DFT results

Crystal & Space group & Theory & Result \\
\hline
Ca$_{3}$Al$_{2}$ & P4$_{2}$/mnm & DFT-r2SCAN & V$_{zz}$(Al) -0.89 ×10²¹ V/m²; quadrupole asymmetry parameter for aluminum 0.70; magnitude of e²qQ/h at the Al site 3.17 MHz; highest Al NQR frequency 0.882 MHz \\
Sc2HfFe & Cmcm & DFT-r2SCAN & V$_{zz}$(Sc) -1.04 ×10²¹ V/m²; quadrupole asymmetry parameter for scandium 0.35; magnitude of e²qQ/h at the Sc site 5.55 MHz; highest Sc NQR frequency 1.17 MHz; V$_{zz}$(Hf) -16.8 ×10²¹ V/m²; quadrupole asymmetry parameter for hafnium 0.66 \\
tetragonal Cu$_{2}$S & - & DFT-r2SCAN & V$_{zz}$(Cu) 5.62 ×10²¹ V/m²; quadrupole asymmetry parameter for copper 0.45; magnitude of e²qQ/h at the Cu site 29.9 MHz; highest Cu NQR frequency 15.4 MHz; V$_{zz}$(S) -6.50 ×10²¹ V/m²; quadrupole asymmetry parameter for sulfur 0.35 \\
InGa$_{3}$ & Cmcm & DFT-r2SCAN & V$_{zz}$(In) 3.92 ×10²¹ V/m²; quadrupole asymmetry parameter for indium 0.63; magnitude of e²qQ/h at the In site 73.3 MHz; highest In NQR frequency 11.8 MHz \\
CrI$_{2}$·2H$_{2}$O & C2/m & r2SCAN+U+rVV10 & V$_{zz}$(Cr) 3.75 ×10²¹ V/m²; quadrupole asymmetry parameter for chromium 0.71; magnitude of e²qQ/h at the Cr site 13.6 MHz; highest Cr NQR frequency 7.36 MHz; V$_{zz}$(O) -16.5 ×10²¹ V/m²; quadrupole asymmetry parameter for oxygen 0.54 \\
C$_{5}$H$_{7}$Cl$_{3}$O & P2$_{1}$/c & r2SCAN+rVV10 & V$_{zz}$(O) -15.9 ×10²¹ V/m²; quadrupole asymmetry parameter for oxygen 0.30; magnitude of e²qQ/h at the O site 9.84 MHz; highest O NQR frequency 2.90 MHz \\
Ga2TeS4 & I4/m & r2SCAN+rVV10 & V$_{zz}$(Ga) -2.93 ×10²¹ V/m²; quadrupole asymmetry parameter for gallium 0.00; magnitude of e²qQ/h at the Ga site 12.1 MHz; highest Ga NQR frequency 6.06 MHz; V$_{zz}$(Te) -139 ×10²¹ V/m²; quadrupole asymmetry parameter for tellurium 0.00 \\
Ti$_{4}$C$_{2}$AsTe & P-6m2 & DFT-r2SCAN & V$_{zz}$(Te) 1.97 ×10²¹ V/m²; quadrupole asymmetry parameter for tellurium 0.00 \\
BaSrNi$_{4}$Ge$_{2}$ & P-6m2 & DFT-r2SCAN & V$_{zz}$(Ba) -22.3 ×10²¹ V/m²; quadrupole asymmetry parameter for barium 0.00; magnitude of e²qQ/h at the Ba site 127 MHz; highest Ba NQR frequency 63.6 MHz; V$_{zz}$(Sr) -9.00 ×10²¹ V/m²; quadrupole asymmetry parameter for strontium 0.00 \\
CsAcSiSe$_{4}$ & P2$_{1}$/m & r2SCAN+rVV10 & V$_{zz}$(Si) -1.10 ×10²¹ V/m²; quadrupole asymmetry parameter for silicon 0.73 \\
Fe3TiSb2(PO4)6 & P1 & r2SCAN+U & V$_{zz}$(Ti) 0.58 ×10²¹ V/m²; quadrupole asymmetry parameter for titanium 0.53; magnitude of e²qQ/h at the Ti site 3.49 MHz; highest Ti NQR frequency 0.725 MHz \\
Sr3Ga9Al2 & Immm & DFT-r2SCAN & V$_{zz}$(Al) -1.21 ×10²¹ V/m²; quadrupole asymmetry parameter for aluminum 0.92; magnitude of e²qQ/h at the Al site 4.29 MHz; highest Al NQR frequency 1.15 MHz \\
PuIn & P4/mmm & DFT-r2SCAN & V$_{zz}$(In) -16.3 ×10²¹ V/m²; quadrupole asymmetry parameter for indium 0.00; magnitude of e²qQ/h at the In site 304 MHz; highest In NQR frequency 50.7 MHz \\
ZrTi$_{2}$In$_{4}$ & I4/mmm & DFT-r2SCAN & V$_{zz}$(Zr) 7.48 ×10²¹ V/m²; quadrupole asymmetry parameter for zirconium 0.00; magnitude of e²qQ/h at the Zr site 31.8 MHz; highest Zr NQR frequency 9.55 MHz; V$_{zz}$(Ti) -3.02 ×10²¹ V/m²; quadrupole asymmetry parameter for titanium 0.00 \\
V$_{6}$AlP & Pm-3 & DFT-r2SCAN & V$_{zz}$(V) -3.15 ×10²¹ V/m²; quadrupole asymmetry parameter for vanadium 0.65; magnitude of e²qQ/h at the V site 3.96 MHz; highest V NQR frequency 0.810 MHz; V$_{zz}$(Al) 0.00 ×10²¹ V/m²; V$_{zz}$(P) 0.00 ×10²¹ V/m² \\
L12 ScPt$_{3}$ & Pm-3m & DFT-r2SCAN & V$_{zz}$(Sc) 0.00 ×10²¹ V/m² \\